| compound | symmetry | observed | theory | result |
|---|---|---|---|---|
| GeORb2SSe | C2/m | - | r2SCAN+rVV10 | effective mass of electrons 0.41 m_e |
| C6H5AsN2S2 | P-1 | - | r2SCAN+rVV10 shifted to the HSE06 gap | static refractive index n(0) 2.06; ε_inf 4.22; refractive index n (λ = 589 nm) 2.26; optical birefringence (λ → ∞) 0.274; refractive-index anisotropy at 589 nm 0.523; E_onset (direct absorption, α = 1/μm) 2.28 eV |
| Cu2MnPd6 | C2/m | - | r2SCAN meta-GGA | Js 0.48 T; spin polarization of the density of states at the Fermi level -11 % |
| C13H11BrO2 | P2_1 | - | r2SCAN+rVV10 | E_form -0.13 eV/atom |
| GdK3O9Te2 | P6_3/mmc | - | r2SCAN meta-GGA | electric field gradient (EFG) Vzz at gadolinium nuclei 1.49 ×10²¹ V/m²; EFG asymmetry parameter η at the Gd site 0.00; size of the Gd NMR quadrupolar coupling CQ 45.7 MHz; highest-frequency Gd NQR line 22.9 MHz; electric field gradient (EFG) Vzz at tellurium nuclei 2.55 ×10²¹ V/m²; EFG asymmetry parameter η at the Te site 0.00 |
| AuGa5Mg | P4/mmm | - | r2SCAN meta-GGA | ρλ along the worst axis 9.66 ×10⁻¹⁶ Ω m² |
| F6Fe4O | C2/c | - | r2SCAN+U | effective electron mass at 26° to the c direction 0.54 m_e; electron effective mass along [010] 0.59 m_e; conduction-band effective mass along the [10−1] axis 0.62 m_e |
| Ba2NbO6Sr | C2/m | - | r2SCAN meta-GGA | Curie temperature TC 98 K; mean-field transition temperature TMF 154 K; Curie–Weiss θ 153 K; spin wave (SW) bandwidth WSW 779 meV |
| Bi2Pb4S7 | R-3m | - | r2SCAN+rVV10 | energy above the convex hull 18 meV per atom; atomization energy per atom 3.57 eV/atom; D_calc 7.19 g cm⁻³; heat of formation with spin-orbit effects included -0.450 eV/atom |
| CoGaO3 | R-3 | - | r2SCAN with spin–orbit coupling | hole-band spin splitting 0.00 meV; α (VB spin splitting) 0.00 eV Å; conduction-band spin splitting 0.00 meV; k-linear conduction-band spin-splitting coefficient 0.00 eV Å |
| BGaIr2 | Cmcm | - | r2SCAN meta-GGA | E_form -0.33 eV/atom |
| AlHf4N3 | P63/mmc | - | r2SCAN meta-GGA | abs. cross section per particle volume (small sphere in water, 400–700 nm) 17 μm²/μm³; abs. cross section per particle volume (small sphere in water, 700–1350 nm) 3.9 μm²/μm³ |
| CuSO4·5H2O | P-1 | Curie-Weiss temperature = -0.7 K (mean susceptibility, down to 1.6 K) | r2SCAN+U+rVV10 | Curie–Weiss θ -0.62 K |
| Ba6OS15Ti5 | C222_1 | - | r2SCAN meta-GGA | band gap Eg neglecting spin-orbit coupling (r2SCAN) 0.92 eV |
| Ag2Nb2O21P6 | P6_3/m | - | r2SCAN meta-GGA | average net Bader charge per Ag atom 0.79 e; average net Bader charge per Nb atom 3.03 e; average net Bader charge per P atom 3.88 e; average net Bader charge per O atom -1.47 e |
| Zr2Mo | C2/m | - | r2SCAN meta-GGA | λ at the reflectance dip 610 nm; R at the reflectance dip 52 % |
| Ce4O11Y2 | P-4m2 | - | r2SCAN meta-GGA | energy above the convex hull 63 meV per atom; atomization energy per atom 6.96 eV/atom; D_calc 6.36 g cm⁻³ |
| Hf3Fe2Ag | P4/mmm | - | r2SCAN meta-GGA | modulus of rigidity 56.2 GPa; modulus of elasticity in tension 148 GPa; negative ratio of transverse to axial strain 0.31; D_calc 12.2 g cm⁻³; bulk modulus 132 GPa; universal anisotropy 0.10 |
| Ce2NOSb | I-4m2 | - | r2SCAN meta-GGA | E_form -2.23 eV/atom |
| FeGaRu2 | Fm-3m | - | r2SCAN meta-GGA | magnetization M 0.00 Bohr magnetons per atom |
| Ba3Au4 | R-3 | - | r2SCAN meta-GGA | PDOS(EF) of barium 5d orbitals per eV per atom of Ba 0.91; PDOS(EF) of gold 5d orbitals per eV per atom of Au 0.036 |
| Ba3CdO8Ti2 | P-3m1 | - | r2SCAN meta-GGA | average Bader volume of Ba 24.2 Å³; average Bader volume of Cd 13.6 Å³; average Bader volume of Ti 8.1 Å³; average Bader volume of O 15.9 Å³ |
| La2Pd4Sb3P | P-4m2 | - | r2SCAN meta-GGA | ρλ along the worst axis 53.3 ×10⁻¹⁶ Ω m² |
| cubic F6GeRb2 | - | - | r2SCAN meta-GGA | Pugh's ductility index (B/G) 2.29; longitudinal acoustic velocity 2.91 km/s; shear sound velocity 1.53 km/s; average acoustic velocity 1.71 km/s; TD 198 K; amorphous limit of the lattice thermal conductivity 0.50 W/(m·K) |